Relaxed structures from a DFT study of Na on Cd's site at the Cd core of the 30° Shockley partial in CdTe (F-43m)

They can include metastable forms and reference structures, such as a clean host or a free molecule. Learned potentials proposed many of the starting structures, and made any amorphous part.

The defect in the dipole's cell (Cd287NaTe288, net moment 1 μB), relaxed in r2SCAN:
576
Lattice="24.8616 -22.7179 1.0841 23.4425 22.7179 -1.3517 0 0 18.5481" pbc="T T T"
Cd 33.177 11.851 -0.664
Cd 17.083 11.774 -0.55
Te 19.808 7.061 -0.488
Cd 30.55 8.043 -0.518
Te 22.473 10.847 -0.487
Te 30.515 10.875 -0.548
Cd 25.151 11.8 -0.486
Te 17.117 14.631 -0.549
Te 25.168 14.641 -0.463
Cd 19.808 15.562 -0.476
Cd 27.845 15.604 -0.502
Te 27.886 7.082 -0.448
Cd 22.487 8.002 -0.444
Te 19.88 18.409 -0.4
Te 27.894 18.442 -0.416
Cd 22.57 19.375 -0.371
Cd 27.969 4.248 -0.342
Te 30.925 -0.485 -0.104
Cd 17.428 0.403 -0.115
Cd 25.516 0.468 -0.135
Cd 33.59 0.507 -0.011
Te 20.353 -4.253 0.117
Cd 23.016 -3.312 0.053
Cd 31.102 -3.323 0.115
Te 36.652 -4.171 0.242
Te 17.763 -8.04 0.341
Cd 36.601 -7.031 0.33
Cd 15.029 -3.275 0.334
Cd 12.409 -7.105 0.605
Cd 39.394 -3.246 0.591
Te 9.73 -8.047 0.737
Te 12.389 -4.3 0.689
Te 39.493 -0.434 0.796
Cd 7.129 -3.297 0.861
Te 47.625 -0.5 0.857
Cd 44.972 0.462 0.896
Te 7.244 -0.46 1.014
Cd 4.6 0.509 1.096
Te 4.876 3.338 1.325
Cd 39.821 4.365 1.331
Cd 7.592 4.264 1.35
Te 7.656 7.112 1.444
Te 39.933 7.175 1.404
Te 13.126 3.192 1.626
Te 37.235 3.346 1.596
Cd 10.37 7.998 1.552
Cd 34.544 8.115 1.635
Te 34.528 10.932 1.646
Cd 13.066 11.811 1.641
Te 15.763 7.053 1.734
Cd 15.781 4.195 1.784
Te 31.903 7.098 1.793
Cd 18.445 7.99 1.823
Te 18.441 10.844 1.775
Te 26.5 10.861 1.831
Cd 21.124 11.783 1.829
Cd 29.172 11.821 1.775
Te 21.152 14.63 1.845
Te 29.176 14.655 1.809
Te 21.259 3.302 1.937
Cd 31.965 4.264 1.896
Te 23.855 7.077 1.88
Cd 26.528 8.023 1.867
Cd 23.834 15.584 1.86
Te 23.898 18.427 1.942
Cd 26.58 19.402 1.913
Cd 13.646 0.347 2.04
Te 29.317 3.289 1.981
Cd 23.932 4.238 1.975
Te 18.839 -0.486 2.208
Te 26.866 -0.489 2.192
Cd 21.49 0.474 2.161
Cd 29.528 0.458 2.179
Te 34.962 -0.453 2.266
Cd 24.396 -18.446 2.437
Te 24.375 -4.254 2.378
Te 32.473 -4.28 2.44
Cd 19.004 -3.311 2.437
Cd 27.05 -3.323 2.372
Te 21.72 -19.425 2.501
Te 24.473 -15.609 2.525
Cd 27.156 -14.658 2.501
Te 27.174 -11.816 2.522
Cd 29.86 -10.884 2.541
Te 21.78 -8.028 2.537
Te 29.844 -8.04 2.494
Cd 24.454 -7.089 2.48
Cd 32.534 -7.127 2.548
Cd 35.126 -3.259 2.467
Cd 19.168 -14.624 2.615
Te 35.245 -11.857 2.622
Cd 21.819 -10.858 2.564
Te 16.365 -4.292 2.617
Te 19.145 -11.801 2.662
Te 37.94 -8.04 2.656
Cd 16.417 -7.11 2.667
Cd 13.77 -10.871 2.843
Cd 40.632 -7.129 2.847
Te 13.751 -8.054 2.905
Te 40.689 -4.271 2.921
Na 37.648 0.678 2.892
Cd 43.401 -3.384 3.008
Cd 11.112 -3.29 3.033
Cd 41.05 0.457 2.99
Cd 8.406 -7.093 3.065
Te 8.436 -4.267 3.161
Te 43.649 -0.537 3.214
Te 11.185 -0.476 3.263
Cd 8.571 0.549 3.32
Te 3.294 -0.474 3.417
Cd 0.637 0.484 3.46
Te 41.173 3.269 3.582
Te 8.953 3.353 3.675
Cd 38.577 8.105 3.722
Cd 35.908 4.404 3.811
Cd 11.717 4.209 3.863
Te 11.701 7.065 3.896
Te 35.896 7.208 3.95
Cd 14.399 7.976 4.048
Te 14.405 10.844 3.975
Cd 33.177 11.858 3.973
Te 17.214 3.293 4.139
Cd 30.548 8.046 4.105
Te 30.516 10.878 4.088
Cd 17.089 11.782 4.089
Te 17.118 14.639 4.085
Cd 27.849 15.608 4.134
Te 33.32 3.304 4.21
Cd 19.887 4.235 4.246
Te 19.815 7.078 4.156
Te 27.885 7.082 4.186
Cd 22.496 8.011 4.195
Te 22.477 10.854 4.152
Cd 25.155 11.803 4.151
Te 25.172 14.644 4.175
Cd 19.812 15.561 4.166
Te 19.883 18.409 4.246
Te 27.901 18.446 4.221
Te 25.298 3.297 4.306
Cd 27.96 4.247 4.284
Cd 22.573 19.377 4.268
Cd 33.458 0.457 4.433
Te 14.915 -0.505 4.527
Te 22.849 -0.48 4.491
Te 30.828 -0.509 4.543
Cd 17.542 0.489 4.543
Cd 25.51 0.467 4.495
Cd 28.41 -18.439 4.736
Te 28.41 -4.266 4.704
Cd 23.018 -3.311 4.69
Cd 31.094 -3.342 4.736
Te 25.718 -19.4 4.751
Cd 20.391 -18.451 4.814
Te 28.493 -15.597 4.818
Cd 23.142 -14.657 4.847
Cd 25.827 -10.875 4.84
Te 25.801 -8.036 4.803
Cd 28.481 -7.107 4.805
Te 20.358 -4.26 4.756
Te 36.595 -4.189 4.823
Te 20.467 -15.618 4.924
Cd 31.191 -14.666 4.854
Te 23.149 -11.82 4.879
Te 31.215 -11.817 4.863
Cd 33.915 -10.905 4.942
Te 33.915 -8.042 4.878
Cd 20.429 -7.089 4.857
Cd 15.028 -3.298 4.934
Cd 17.798 -10.868 4.989
Te 17.766 -8.046 4.982
Cd 36.594 -7.06 4.954
Te 15.12 -11.795 5.152
Cd 12.416 -7.111 5.239
Cd 39.297 -3.346 5.226
Te 12.398 -4.297 5.333
Te 9.734 -8.039 5.375
Cd 7.137 -3.293 5.491
Te 39.553 -0.454 5.45
Te 47.594 -0.495 5.498
Cd 44.945 0.485 5.553
Te 7.285 -0.456 5.651
Cd 12.476 0.35 5.746
Cd 4.634 0.503 5.743
Cd 39.94 4.331 5.917
Te 4.89 3.335 5.965
Cd 7.609 4.259 6.005
Te 39.921 7.146 6.023
Te 7.663 7.107 6.094
Te 13.03 3.184 6.177
Te 37.229 3.503 6.237
Cd 10.381 7.977 6.24
Cd 34.529 8.118 6.267
Te 34.527 10.934 6.284
Cd 13.062 11.814 6.279
Cd 37.216 0.748 6.385
Cd 15.746 4.095 6.428
Te 15.736 6.984 6.374
Te 31.891 7.106 6.429
Te 18.431 10.823 6.412
Cd 29.173 11.82 6.411
Te 29.175 14.653 6.445
Cd 31.952 4.277 6.488
Te 23.86 7.079 6.518
Cd 18.409 7.963 6.463
Cd 26.532 8.025 6.502
Te 26.501 10.862 6.468
Cd 21.114 11.769 6.468
Te 21.15 14.62 6.484
Cd 23.832 15.58 6.497
Cd 26.581 19.397 6.549
Te 21.268 3.302 6.581
Te 29.309 3.299 6.616
Cd 23.939 4.241 6.616
Te 23.898 18.424 6.579
Te 26.844 -0.491 6.837
Cd 21.515 0.474 6.806
Cd 29.495 0.474 6.842
Te 18.869 -0.485 6.862
Te 34.829 -0.511 6.866
Te 24.372 -4.257 7.017
Cd 27.046 -3.324 7.012
Te 21.707 -19.408 7.132
Cd 24.391 -18.443 7.071
Cd 27.153 -14.653 7.135
Te 29.848 -8.033 7.129
Cd 24.449 -7.093 7.119
Te 32.49 -4.258 7.076
Cd 35.191 -3.366 7.127
Cd 18.991 -3.317 7.064
Te 24.47 -15.606 7.161
Cd 19.158 -14.635 7.248
Te 27.174 -11.812 7.158
Cd 21.815 -10.864 7.201
Cd 29.861 -10.879 7.174
Te 21.776 -8.033 7.177
Cd 32.536 -7.113 7.179
Te 35.247 -11.871 7.273
Te 19.141 -11.812 7.299
Te 37.937 -8.036 7.291
Cd 16.416 -7.093 7.299
Te 16.351 -4.28 7.253
Cd 13.768 -10.865 7.48
Te 13.752 -8.049 7.546
Cd 40.633 -7.129 7.479
Te 40.681 -4.262 7.541
Cd 43.398 -3.363 7.639
Cd 8.403 -7.095 7.705
Cd 11.09 -3.266 7.655
Te 8.427 -4.271 7.799
Te 43.572 -0.51 7.841
Cd 40.959 0.532 7.809
Te 3.283 -0.476 8.041
Cd 8.646 0.458 7.987
Te 11.262 -0.514 8.071
Cd 0.628 0.484 8.087
Te 41.176 3.325 8.246
Te 8.945 3.294 8.325
Cd 38.59 8.093 8.355
Cd 11.717 4.056 8.528
Cd 35.856 4.407 8.578
Te 11.713 6.961 8.552
Te 35.899 7.207 8.575
Te 14.399 10.833 8.606
Cd 33.175 11.853 8.612
Cd 14.382 7.964 8.671
Cd 30.542 8.048 8.75
Te 30.514 10.878 8.727
Cd 17.083 11.779 8.72
Te 17.114 14.639 8.716
Te 17.189 3.246 8.783
Te 33.281 3.316 8.838
Te 19.808 7.06 8.785
Te 27.88 7.087 8.828
Cd 22.488 8.001 8.829
Te 22.475 10.846 8.788
Cd 25.152 11.799 8.788
Te 25.17 14.64 8.811
Cd 19.808 15.567 8.798
Cd 27.847 15.604 8.771
Te 25.301 3.298 8.947
Cd 19.855 4.212 8.875
Cd 27.96 4.254 8.926
Te 19.875 18.419 8.873
Te 27.897 18.441 8.858
Cd 22.57 19.38 8.9
Te 14.822 -0.567 8.992
Te 22.85 -0.482 9.143
Cd 25.506 0.469 9.148
Te 30.856 -0.507 9.169
Cd 17.43 0.403 9.159
Cd 33.473 0.51 9.171
Te 28.417 -4.262 9.341
Cd 23.014 -3.315 9.329
Te 25.713 -19.4 9.384
Cd 28.406 -18.438 9.364
Te 25.805 -8.033 9.44
Cd 28.486 -7.104 9.443
Te 20.351 -4.256 9.392
Cd 31.102 -3.346 9.383
Cd 20.42 -18.436 9.465
Te 28.486 -15.596 9.452
Cd 23.145 -14.651 9.485
Cd 31.179 -14.658 9.486
Te 23.152 -11.816 9.517
Te 31.211 -11.809 9.498
Cd 25.831 -10.872 9.478
Te 33.91 -8.028 9.513
Cd 20.425 -7.085 9.496
Te 36.614 -4.204 9.491
Te 20.465 -15.607 9.563
Cd 17.796 -10.867 9.623
Cd 33.907 -10.888 9.572
Te 17.762 -8.044 9.614
Cd 36.598 -7.083 9.601
Cd 15.029 -3.276 9.608
Te 15.12 -11.806 9.782
Cd 12.409 -7.105 9.88
Cd 39.324 -3.371 9.873
Te 9.73 -8.045 10.013
Te 12.389 -4.3 9.964
Cd 7.131 -3.297 10.135
Te 39.58 -0.489 10.139
Te 47.586 -0.492 10.128
Cd 44.929 0.472 10.172
Te 7.246 -0.459 10.287
Cd 4.604 0.51 10.368
Te 4.877 3.339 10.599
Cd 7.593 4.265 10.624
Cd 39.94 4.37 10.591
Te 7.657 7.113 10.719
Te 39.922 7.175 10.674
Cd 37.219 0.756 10.847
Cd 10.37 7.999 10.827
Te 13.127 3.192 10.9
Te 37.239 3.512 10.901
Cd 34.539 8.112 10.909
Te 34.529 10.927 10.92
Cd 13.068 11.804 10.917
Te 15.763 7.054 11.008
Te 18.44 10.846 11.045
Cd 15.782 4.196 11.057
Te 31.896 7.108 11.067
Cd 18.445 7.992 11.095
Cd 26.524 8.026 11.144
Te 26.499 10.863 11.107
Cd 21.124 11.784 11.102
Cd 29.17 11.823 11.05
Te 21.152 14.632 11.115
Te 29.176 14.656 11.084
Cd 23.835 15.586 11.132
Te 21.258 3.302 11.212
Cd 31.943 4.284 11.155
Te 23.853 7.078 11.155
Te 23.898 18.429 11.211
Cd 26.581 19.402 11.185
Cd 13.648 0.347 11.315
Te 29.308 3.293 11.254
Cd 23.93 4.238 11.251
Cd 21.488 0.474 11.44
Te 18.838 -0.487 11.484
Te 26.861 -0.489 11.475
Te 34.86 -0.499 11.502
Cd 29.516 0.467 11.478
Cd 24.395 -18.443 11.71
Te 24.377 -4.254 11.653
Te 32.492 -4.259 11.721
Cd 19.003 -3.312 11.711
Cd 27.052 -3.324 11.651
Te 21.712 -19.417 11.775
Te 24.469 -15.606 11.798
Cd 27.155 -14.654 11.775
Te 27.176 -11.812 11.797
Cd 21.818 -10.859 11.839
Cd 29.863 -10.878 11.816
Te 21.78 -8.029 11.811
Te 29.851 -8.031 11.769
Cd 24.453 -7.09 11.756
Cd 32.54 -7.117 11.829
Cd 35.187 -3.364 11.782
Cd 19.167 -14.624 11.892
Te 35.244 -11.856 11.896
Te 19.142 -11.802 11.936
Te 37.942 -8.044 11.935
Cd 16.416 -7.113 11.941
Te 16.364 -4.295 11.891
Cd 13.772 -10.878 12.115
Cd 40.638 -7.138 12.122
Te 13.752 -8.06 12.178
Te 40.692 -4.274 12.192
Cd 8.405 -7.091 12.34
Cd 43.405 -3.358 12.281
Cd 11.112 -3.29 12.308
Te 8.436 -4.266 12.436
Te 11.186 -0.476 12.537
Te 43.586 -0.508 12.48
Cd 40.963 0.519 12.489
Cd 8.572 0.55 12.593
Te 3.29 -0.473 12.684
Cd 0.634 0.485 12.717
Te 41.178 3.321 12.892
Te 8.954 3.353 12.948
Cd 38.587 8.099 13.017
Cd 11.718 4.209 13.137
Te 11.701 7.065 13.17
Te 35.901 7.198 13.215
Cd 33.178 11.857 13.248
Cd 35.867 4.394 13.263
Cd 14.399 7.976 13.323
Te 14.405 10.844 13.252
Te 17.213 3.294 13.413
Te 19.814 7.08 13.429
Cd 30.543 8.049 13.39
Te 22.476 10.855 13.425
Te 30.516 10.879 13.363
Cd 17.09 11.778 13.361
Cd 25.154 11.805 13.427
Te 17.121 14.634 13.358
Te 25.17 14.646 13.448
Cd 19.812 15.567 13.436
Cd 27.848 15.609 13.409
Te 33.285 3.315 13.482
Cd 19.887 4.237 13.521
Te 27.882 7.084 13.462
Cd 22.494 8.013 13.471
Te 19.882 18.415 13.511
Te 27.899 18.447 13.494
Cd 22.572 19.378 13.537
Te 25.298 3.297 13.581
Cd 27.958 4.25 13.566
Te 14.915 -0.506 13.802
Te 22.852 -0.478 13.769
Te 30.876 -0.502 13.805
Cd 17.541 0.49 13.818
Cd 25.514 0.468 13.783
Cd 33.499 0.512 13.833
Te 25.716 -19.399 14.022
Cd 28.408 -18.437 14.008
Te 20.358 -4.259 14.03
Te 28.424 -4.257 13.979
Cd 23.018 -3.309 13.965
Cd 31.111 -3.34 14.034
Cd 20.418 -18.436 14.104
Te 28.493 -15.595 14.09
Cd 31.191 -14.664 14.127
Cd 23.145 -14.649 14.123
Te 31.215 -11.814 14.137
Cd 25.832 -10.869 14.115
Te 25.807 -8.03 14.077
Cd 20.43 -7.089 14.132
Cd 28.488 -7.099 14.082
Te 36.62 -4.197 14.134
Te 20.467 -15.606 14.203
Te 23.152 -11.813 14.154
Cd 33.915 -10.902 14.217
Te 33.916 -8.037 14.156
Cd 36.6 -7.074 14.241
Cd 15.027 -3.299 14.208
Cd 17.798 -10.869 14.266
Te 17.766 -8.046 14.256
Te 15.12 -11.801 14.425
Cd 12.417 -7.112 14.512
Cd 39.332 -3.351 14.52
Te 9.734 -8.041 14.648
Te 12.398 -4.298 14.606
Cd 7.135 -3.293 14.765
Te 39.616 -0.489 14.817
Te 47.605 -0.495 14.758
Cd 44.957 0.481 14.796
Te 7.284 -0.456 14.922
Cd 12.475 0.349 15.02
Cd 4.632 0.504 15.01
Te 4.889 3.336 15.236
Cd 7.608 4.258 15.278
Cd 39.95 4.349 15.255
Te 39.927 7.164 15.32
Te 7.663 7.107 15.366
Te 13.03 3.183 15.452
Cd 10.381 7.976 15.513
Cd 34.538 8.113 15.547
Cd 37.264 0.75 15.578
Te 37.248 3.512 15.57
Te 15.736 6.983 15.648
Te 34.529 10.93 15.554
Cd 13.061 11.815 15.557
Cd 15.745 4.095 15.702
Te 31.897 7.105 15.703
Cd 18.408 7.963 15.738
Te 18.43 10.822 15.686
Te 26.5 10.863 15.743
Cd 21.112 11.771 15.742
Cd 29.172 11.82 15.688
Te 29.174 14.654 15.72
Cd 31.945 4.278 15.808
Te 23.859 7.08 15.792
Cd 26.532 8.025 15.782
Te 21.148 14.621 15.754
Cd 23.829 15.58 15.771
Cd 26.578 19.398 15.823
Te 21.269 3.303 15.855
Te 29.308 3.288 15.889
Cd 23.94 4.242 15.893
Te 23.895 18.424 15.85
Te 18.868 -0.484 16.136
Te 26.876 -0.484 16.109
Te 34.875 -0.495 16.149
Cd 21.514 0.476 16.081
Cd 29.541 0.462 16.128
Cd 24.392 -18.441 16.346
Te 24.377 -4.252 16.289
Cd 18.991 -3.315 16.338
Cd 27.05 -3.319 16.286
Te 21.712 -19.41 16.415
Te 24.474 -15.604 16.433
Cd 27.157 -14.65 16.409
Te 27.178 -11.808 16.432
Te 29.855 -8.027 16.405
Cd 24.454 -7.088 16.393
Te 32.508 -4.25 16.363
Cd 35.214 -3.355 16.448
Cd 19.165 -14.627 16.536
Te 35.247 -11.872 16.546
Cd 21.819 -10.858 16.478
Cd 29.865 -10.874 16.45
Te 21.78 -8.027 16.451
Cd 32.542 -7.104 16.464
Te 16.351 -4.279 16.527
Te 19.145 -11.804 16.576
Te 37.937 -8.038 16.578
Cd 16.416 -7.093 16.574
Cd 13.769 -10.866 16.756
Te 13.753 -8.049 16.819
Cd 40.636 -7.144 16.76
Te 40.699 -4.289 16.827
Cd 43.401 -3.361 16.915
Cd 11.088 -3.267 16.928
Cd 8.402 -7.095 16.978
Te 8.425 -4.271 17.073
Te 43.648 -0.518 17.108
Cd 41.03 0.493 17.182
Te 3.289 -0.476 17.312
Te 11.258 -0.515 17.344
Cd 8.643 0.457 17.261
Cd 0.634 0.486 17.352
Te 8.943 3.293 17.598
Te 41.183 3.319 17.56
Cd 38.582 8.101 17.654
Cd 11.715 4.055 17.802
Te 11.712 6.96 17.825
Te 35.898 7.206 17.851
Cd 14.38 7.962 17.946
Te 14.399 10.83 17.882
Cd 35.881 4.4 17.952
Te 17.189 3.246 18.057
Te 33.29 3.308 18.118
Cd 19.855 4.213 18.149
Te 25.305 3.298 18.22
Te 14.82 -0.567 18.265
Te 22.857 -0.479 18.413
Cd 28.407 -18.438 18.638
Te 28.421 -4.255 18.612
Te 25.716 -19.399 18.657
Cd 20.402 -18.44 18.748
Te 28.489 -15.596 18.725
Te 25.809 -8.029 18.713
Cd 28.49 -7.097 18.717
Te 20.477 -15.607 18.839
Cd 31.181 -14.656 18.759
Cd 23.152 -14.649 18.76
Te 23.156 -11.813 18.791
Te 31.215 -11.808 18.772
Cd 25.835 -10.868 18.752
Cd 33.911 -10.881 18.845
Te 33.922 -8.024 18.788
Cd 20.427 -7.082 18.77
Cd 17.797 -10.863 18.901
Te 15.121 -11.796 19.059
